Simulation summary

When gaseous GeCl4 (name: germanium tetrachloride) is calculated with binary-encounter-Bethe (BEB) theory on G0W0 levels//ωB97X-D3(BJ) (remark: not checked against measurements), the Maxwell-averaged electron ionisation rate coefficient ⟨σv⟩ at T$_{e}$ = 2 eV is 2.1e-16 m³/s, the Maxwell-averaged electron ionisation rate coefficient ⟨σv⟩ at T$_{e}$ = 3 eV is 2.3e-15 m³/s, the Maxwell-averaged electron ionisation rate coefficient ⟨σv⟩ at T$_{e}$ = 5 eV is 1.9e-14 m³/s and the Maxwell-averaged electron ionisation rate coefficient ⟨σv⟩ at T$_{e}$ = 10 eV is 1.1e-13 m³/s.
When gaseous Bi(SH) (name: (sulfanyl)bismuth) is calculated with binary-encounter-Bethe (BEB) theory on G0W0 levels//ωB97X-D3(BJ) (remark: not checked against measurements), the Maxwell-averaged electron ionisation rate coefficient ⟨σv⟩ at T$_{e}$ = 2 eV is 9.6e-16 m³/s, the Maxwell-averaged electron ionisation rate coefficient ⟨σv⟩ at T$_{e}$ = 3 eV is 5.5e-15 m³/s, the Maxwell-averaged electron ionisation rate coefficient ⟨σv⟩ at T$_{e}$ = 5 eV is 2.6e-14 m³/s and the Maxwell-averaged electron ionisation rate coefficient ⟨σv⟩ at T$_{e}$ = 10 eV is 9.9e-14 m³/s.